Computed values

Task: estimate the r2SCAN+SOC result for electrons as charge carriers in Zr3O3N2 in Cm.
Answer: maximum S²σ/τ at 300 K 9.6 ×10¹⁰ W/(m K² s), maximum S²σ/τ at 600 K 20 ×10¹⁰ W/(m K² s) and maximum S²σ/τ at 900 K 28 ×10¹⁰ W/(m K² s)

Q: What does r2SCAN+rVV10 give for CrSeS in P63mc?
A: The average phonon frequency of the Cr atoms is 261 cm-1, the average phonon frequency of the Se atoms is 160 cm-1 and the average phonon frequency of the S atoms is 274 cm-1.

Task: estimate the HSE06+SOC result for electrons as charge carriers in InSiSe3 in P-31m.
Answer: thermoelectric power (TEP) at 900 K with doping of 1e+18 per cubic centimetre -429 uV/K, thermoelectric power (TEP) at 900 K with doping of 1e+19 per cubic centimetre -246 uV/K and thermoelectric power (TEP) at 900 K with doping of 1e+20 per cubic centimetre -145 uV/K

Q: What does r2SCAN+SOC give for free holes in Cu3AsS4 in I-42m (remark: The undoped crystal's own electrons and holes change the coefficient by 10 μV/K or more up to 10²⁰ per cm³ at 300 K, up to 10²⁰ at 600 K and up to 10²¹ at 900 K, and the second set's often at heavier doping and lower temperature too. Those values hang on the overlap, and on giving electrons and holes the same relaxation time. r2SCAN can close a real gap. HSE06 gives these bands a gap of 0.72 eV)?
A: The maximum S²σ/τ at 300 K is 21 ×10¹⁰ W/(m K² s), the maximum S²σ/τ at 600 K is 52 ×10¹⁰ W/(m K² s) and the maximum S²σ/τ at 900 K is 77 ×10¹⁰ W/(m K² s).

Q: What does r2SCAN meta-GGA give for BaLaGaO4 in P212121?
A: The refractive index na (E ∥ a) is 1.994, the index of refraction for b-polarized light is 2.022 and the refractive index for light polarized along the c axis is 2.014.

Task: estimate the HSE06+SOC result for defect chalcopyrite HgGa2Se4 in I-4.
Answer: intrinsic electrical conductivity divided by the relaxation time at 900 K 7.1e-05 ×10¹⁸ per Ω m s

Task: estimate the r2SCAN and PBEsol+U result for BiGaCr2S6 in P21/m.
Answer: ωLO,max 420 cm-1

Task: estimate the r2SCAN meta-GGA result for BaLaCuS3 in Pnma.
Answer: dominant Raman mode frequency 60 cm-1, percent area of the most intense Raman band 15, scattering efficiency of the strongest Raman line 310 ×10⁻⁹ per cm per sr, summed Raman efficiency ΣS_i (all peaks) 2100 ×10⁻⁹ per cm per sr and average electronic dielectric constant 6.64